[r²SCAN+rVV10] AuTeO4 [No. 65]: PDOS(E_F) of gold 5d orbitals per eV per atom of Au = 0.71, PDOS(E_F) of tellurium 5s orbitals per eV per atom of Te = 0.27, PDOS(E_F) of tellurium 5p orbitals per eV per atom of Te = 0.046, PDOS(E_F) of oxygen 2p orbitals per eV per atom of O = 0.23
[r²SCAN] rhodium zinc boride Rh18Zn11B8 [No. 127]: Im ε_inter at ħω = 0.5 eV = 75, Im ε_inter at ħω = 0.75 eV = 42, Im ε_inter at ħω = 1 eV = 26, Im ε_inter at ħω = 1.25 eV = 24, Im ε_inter at ħω = 1.5 eV = 22, Im ε_inter at ħω = 2 eV = 17